Simulation summary

Q: What does DD-r²SCANH with spin-orbit coupling give for gallium(III) sulfide in Cmc2$_{1}$?
A: The difference between the lowest direct and fundamental band gaps (E$_{dir}$ − E$_{g}$) in DD-r2SCANH is 0.00 eV.

Task: estimate the DD-r²SCANH with spin-orbit coupling result for Cu$_{2}$Mg$_{9}$Zn$_{14}$Te$_{24}$ in Pm.
Answer: difference between the lowest direct and fundamental band gaps (E$_{dir}$ − E$_{g}$) in DD-r2SCANH 0.00 eV

Q: What does DD-r²SCANH with spin-orbit coupling give for CsCdHfPSe2 in Cmcm?
A: The difference between the lowest direct and fundamental band gaps (E$_{dir}$ − E$_{g}$) in DD-r2SCANH is 0.05 eV.

Q: What does DD-r²SCANH give for Nd$_{3}$MgAlS$_{7}$ in P6$_{3}$ (remark: 4f levels left out)?
A: The difference between the lowest direct and fundamental band gaps (E$_{dir}$ − E$_{g}$) in DD-r2SCANH is 0.22 eV.

Q: What does DD-r²SCANH with spin-orbit coupling give for Pb$_{2}$HfO$_{6}$ in P4$_{2}$/mnm?
A: The difference between the lowest direct and fundamental band gaps (E$_{dir}$ − E$_{g}$) in DD-r2SCANH is 0.00 eV.

Q: What does DD-r²SCANH with spin-orbit coupling give for TaCu3Po4 in P-43m?
A: The difference between the lowest direct and fundamental band gaps (E$_{dir}$ − E$_{g}$) in DD-r2SCANH is 0.62 eV.

Q: What does DD-r²SCANH with spin-orbit coupling give for BaCu$_{2}$O$_{4}$ in I4$_{1}$/a?
A: The difference between the lowest direct and fundamental band gaps (E$_{dir}$ − E$_{g}$) in DD-r2SCANH is 0.01 eV.

Q: What does DD-r²SCANH with spin-orbit coupling give for Ca$_{3}$Ta$_{4}$O$_{12}$F$_{2}$ in R-3m?
A: The difference between the lowest direct and fundamental band gaps (E$_{dir}$ − E$_{g}$) in DD-r2SCANH is 0.22 eV.